Calculated properties

## lithium beryllium hydride (LiBeH$_{3}$) (#62)
r2SCAN results
formation enthalpy: -0.16 eV/atom

## calcium iron oxide (CaFe$_{11}$O$_{16}$) (#8)
r2SCAN+U results
volume: 11.3 Å³ per atom

## calcium indium germanide (CaInGe) (#194)
r2SCAN results
magnetic moment per atom: 0.00 μB/atom

## mercury iridium fluoride (HgIrF$_{6}$) (#148)
r2SCAN results
calculated density: 7.36 g/cc
signed distance to the hull of all other phases (positive above): -53 meV/atom
cohesive energy E$_{c}$: 3.25 eV/atom

## tetragonal MoFeSr$_{2}$O$_{6}$ (I4/m, #87)
r2SCAN results
formation enthalpy: -2.60 eV/atom

## TmIrPtSi2 (P4/nmm)
PBE results
volume: 16.8 Å³ per atom

## manganese vanadium rhenium oxide (Mn$_{2}$VReO$_{6}$) (#14)
r2SCAN results
max. atomic moment: 4.05 μB
spontaneous magnetization: 0.68 T
modulus of the electron spin polarization P(E$_{F}$): 100 %
lowest energy among non-FM spin configurations, referenced to FM: 8.4 meV per magnetic atom

## tantalum palladium selenide (Ta$_{16}$PdSe$_{2}$) (#139), spin-paired calculation
r2SCAN+rVV10 results
formation enthalpy: -0.20 eV/atom